Simulation summary

At the PET-MAD-S 1.6 (machine-learned potential) level, Hf_Nb (site 1 of 2) in monoclinic Nb6C5 (1/18 substitution) shows a substitution energy E_sub of -0.69 eV.
According to DD-PBE0, Te_Cl in Cs2SnCl4Br2 (I4/mmm) (1/16 substitution) has a calculated widest band gap in the vicinity of the Fermi level of 3.101 eV, a calculated HOMO-LUMO energy gap ΔEHL of 3.101 eV, a M_tot per cell of 1 Bohr magnetons and a maximum site-projected spin moment of 0.619 Bohr magnetons.
At the HSE06 level, the WSnS3Se (110) surface (Imm2) (5.1 Å thick film) (remark: doubtful: it includes the strain energy of another functional's geometry) shows a specific surface energy of 0.21 J/m².
At the r²SCAN level, Ga_Si in SrAgSi (P63/mmc) (1/8 substitution) shows a unit cell dimension a of 4.376 Å, a lattice parameter c of 9.175 Å, an average bond length at the dopant site (3 nearest neighbors) of 2.585 Å and a change in cell volume per atom of 0.386 %.
According to AM05, In_Ge in stannite-type copper zinc germanium sulfide (1/5 substitution) (remark: doubtful: it includes the strain energy of another functional's geometry) has a substitution energy E_sub of -0.22 eV.
According to r2SCAN+D3(BJ)-ATM, the (010) surface of LaYPt2 (Amm2) (3.8 Å film) has a calculated bandgap of 0.00 eV.
According to r2SCAN+rVV10, Pb_Sc in ScGeTaO6 (P42nm) (1/4 substitution) (remark: doubtful) has a M_tot per cell of 0.500 Bohr magnetons and a maximum site-projected spin moment of 0.102 Bohr magnetons.
According to PBEsol, Al_B (9-fold site) in Ba2Pd5B4 (C2/m) (1/12 substitution) has a density of electronic states g(E) within roughly 0.4 eV on either side of the Fermi level of 0.327 states/eV per atom.
According to HISS, a sheet of ScSbSe3 (P21/m) (2 layers) has a calculated minimum direct band gap of 1.856 eV.
According to HSE06, the ZrPdSi (10-10) surface (P-62m) (5.7 Å thick film) has a density of electronic states g(E) within roughly 0.2 eV on either side of the Fermi level of 0.548 states/eV per atom.
According to PBEsol, Y_Sr (site 3 of 3) in Sr3Sc4O9 (R3) (1/6 substitution) has a substitution energy E_sub of 0.21 eV.
At the vdW-DF-cx level, neutral La_Cu (9-fold site) in MgLaCu (P-62m) (27-atom supercell, elemental reference states) (remark: doubtful: it includes the strain energy of another functional's geometry) shows a formation energy E_f of 1.03 eV.
At the LDA level, the Cd2OSe (100) surface (Cmc21) (5.6 Å thick film) shows an ionization energy of 5.40 eV.
At the LDA level, neutral Cu_Ru in RuCuCo2Al4 (I4/mmm) (32-atom supercell) shows a density of electronic states g(E) within roughly 0.4 eV on either side of the Fermi level of 0.427 states/eV per atom.
At the HSE06 level, S_F (next to 1 Al) in Na2MgAlF7 (Imma) (1/28 substitution) shows a substitution energy E_sub of 6.01 eV.
At the PBEsol level, LaPdPb (P-62m) shows an atomic volume of 24.2 Å3/atom.
According to LDA, the MoAl (110) surface (Fd-3m) (4.4 Å thick film) has a vacuum work function of 4.91 eV.
At the rev-vdW-DF2 level, As_Bi in Sr2HgPBi (P-1) (1/6 substitution) (remark: doubtful: it includes the strain energy of another functional's geometry) shows a substitution energy E_sub of -0.23 eV.
According to BLYP, the SrMnSb2 (100) surface (P4/nmm) (4.4 Å thick film) (remark: not the ground state) has a vacuum work function of 3.43 eV.
According to r²SCAN, Ag substituting for Mg (site 1 of 2) in Mg3Cd3Zn2S8 (P-4) (1 in 6) has a unit cell dimension a of 5.640 Å, a lattice parameter c of 11.48 Å, an average bond length at the dopant site (4 nearest neighbors) of 2.502 Å and a change in cell volume per atom of 0.059 %.
According to r²SCAN, Te substituting for Ta in B-Ta2O5 (C2/c) (1 in 8) has a unit cell dimension a of 12.86 Å, a unit cell dimension b of 4.883 Å, a lattice parameter c of 5.544 Å, an average bond length at the dopant site (6 nearest neighbors) of 2.051 Å and a change in cell volume per atom of 0.897 %.
At the r²SCAN level, VRu2Zn (Immm) shows a density of electronic states g(E) within roughly 0.4 eV on either side of the Fermi level of 0.783 states/eV per atom, a Voigt–Reuss–Hill shear modulus of 94.56 GPa, an isotropic Young's modulus in the Voigt–Reuss–Hill (VRH) scheme of 251.9 GPa, a Hill-averaged Poisson ratio of 0.332, a longitudinal sound velocity vl (polycrystalline) of 6.134 km s⁻¹ and a transverse elastic wave velocity in the polycrystal of 3.078 km s⁻¹.
According to AM05, neutral P_In (site 2 of 3) in ordered In0.5Al0.5P0.5Sb0.5 (Pmm2) (24-atom supercell, elemental reference states) (remark: doubtful: it includes the strain energy of another functional's geometry) has a formation energy E_f of 1.77 eV.
According to PBEsol, the ZrPtSi (10-10) surface (P63mc) (14.6 Å thick film) has a vacuum work function of 4.83 eV.